DFT results

When SiC (P-6m2) is calculated with non-SCC DFTB (tight binding), the ΔE (vs. R3m phase) is 1312 meV per atom.